Simulation summary

| formula | space group | method | calculated band gap [eV] |
|---|---|---|---|
| SrBa2Sb2 | #164 | HSE06 | 0.73 |